First-principles data

Calculations on Pt5Cu (Cmmm) with DFT-PBEsol yield a density of states within about 0.2 eV of the Fermi level of 1.036 states/eV per atom.
Calculations on Co3 Fe3 Ni2 (Immm) with AM05 yield a density of states within about 0.2 eV of the Fermi level of 0.706 states/eV per atom, a spin polarisation near the Fermi level of -55.69 % and a largest spin moment on one atom of 2.691 μB.
With DFT-PBEsol, we obtain for Co2 Fe3 Mn1 Ni2 (Amm2) (under 20 GPa pressure) a density of states within about 0.2 eV of the Fermi level of 1.151 states/eV per atom, a spin polarisation near the Fermi level of 23.71 % and a largest spin moment on one atom of 2.041 μB.
With DFT-r2SCAN, we obtain for C1 Cu3 S4 (I-42m) (uniaxially strained by +1% along [001], zero transverse strain) (remark: doubtful: the average over energy may be far from the value at the Fermi level itself, and can even change the other way) a density of states within about 0.2 eV of the Fermi level of 0.633 states/eV per atom.
With DFT-HSE06, we obtain for Cr4 Mo1 (R-3m) (in the V4Mo lattice) a density of states within about 0.2 eV of the Fermi level of 0.473 states/eV per atom.
With DFT (LDA), we obtain for Pd2 Pt1 Zn6 (C2/m) (-2.25% isotropic strain within the (001) plane) a density of states within about 0.2 eV of the Fermi level of 0.266 states/eV per atom.
With DFT-HSE06, we obtain for Fe1 Ni4 Pd4 (C2/m) (+2% biaxial strain in (100), no Poisson relaxation) (remark: doubtful: the cells may be in different spin or electronic states, so their differences needn't come from the stated change) a density of states within about 0.2 eV of the Fermi level of 0.282 states/eV per atom, a spin polarisation near the Fermi level of -43.27 % and a largest spin moment on one atom of 3.617 μB.
With SOGGA, we obtain for S2 Se2 Te1 Zn5 (C2/m) a density of states within about 0.2 eV of the Fermi level of 0.107 states/eV per atom.
Calculations on bcc Mo (uniaxially strained by +2.4% along [001], zero transverse strain) with WC yield a density of states within about 0.2 eV of the Fermi level of 0.642 states/eV per atom and a mean Fermi velocity of 7.653 10⁵ m/s.
Calculations on Sr2HfZrSb4 (P2/m) (on the lattice of Ca2HfZrSb4) with DFT-HSE06 yield a density of states within about 0.2 eV of the Fermi level of 0.136 states/eV per atom.
Calculations on Ni1 V1 (P4/mmm) with DFT-HSE06 yield a density of states within about 0.2 eV of the Fermi level of 0.528 states/eV per atom and a mean Fermi velocity of 6.094 10⁵ m/s.
With r²SCAN-L, we obtain for Ni5 Ti1 (C2/m) a density of states within about 0.2 eV of the Fermi level of 1.042 states/eV per atom.